DFT results

TiCa2O4 (space group Pnma, no. 62); DFT-r2SCAN; Fröhlich coupling constant α for electrons: 2.85; polaron binding energy E_pol (electron): 204 meV; electron polaron mass: 2.0 m0; hole–LO-phonon Fröhlich coupling αh: 5.44; Eb (hole polaron): 404 meV; effective LO phonon energy ħω_LO: 69 meV
V2ZnBa2O8 (space group P2_1/c, no. 14); DFT-r2SCAN; Fröhlich coupling constant α for electrons: 8.80; effective LO phonon energy ħω_LO: 41 meV